Calculated properties

formula & case & method & θ$_{min}$(C–Ru–Si) [deg] & θ$_{max}$(C–Ru–Si) [deg] & Cnt–Ru–Si angle (Cnt = cyclopentadienyl centroid) [deg] \\
\hline
gaseous RuCp(SiH3)(CO)2⁻ & doublet, anion of: dicarbonyl(cyclopentadienyl)(silyl)ruthenium & ωB97X-D3(BJ) & 84 & 87 & 121 \\